Calculated properties

triclinic C₁₄H₁₃N₃ (P1̄, #2) by r²SCAN+rVV10 => mean Bader basin volume (C) 10.0 Å³, mean Bader basin volume (H) 6.5 Å³, mean Bader basin volume (N) 16.4 Å³
Y5Sc4Al4 (C2/m) by r2SCAN meta-GGA => mean Bader basin volume (Y) 21.1 Å³, mean Bader basin volume (Sc) 16.7 Å³, mean Bader basin volume (Al) 39.4 Å³